{"formula": "ThCoNiGa2", "sg": "P4/nmm", "xc": "LDA", "bulk modulus B [GPa]": 149}